rev-vdW-DF2 gives the bond-breaking step IrH(PF3)4* → Ir(PF3)4* + hydrogen adatom on iridium (111) with a preadsorbed CO density of 5.6 nm⁻² (supercell area of 1.61 nm²) (remark: the barrier may be too high, as the path starts above the reactants' lowest state) a Ir-H distance in the transition state (breaking bond) of 2.40 Å, a magnitude of the transition state's imaginary frequency (rigid slab) of 106 cm-1, a net Bader charge on the adsorbate in the transition state of -0.06 e and a zero-point correction to the forward barrier of -0.10 eV.